DFT results

r²SCAN predicts that Sr₃Y₂P₄ (C2/m) has a formation energy of -1.5 eV per atom.
r²SCAN predicts that the (001) surface of BaB3C2N (C2) has a surface energy of 0.9 J/m².